{"formula": "tetragonal Br₅K₃Mn", "sg": "I4/mcm, no. 140", "xc": "r2SCAN+U+rVV10", "AFM–PM transition temperature T_N [K]": 2.7, "mean-field critical temperature [K]": 3.7, "Θ_CW [K]": -3.7, "magnon energy bandwidth [meV]": 0.38, "maximum magnon propagation speed [km/s]": 0.25, "lowest magnon velocity [km/s]": 0.21}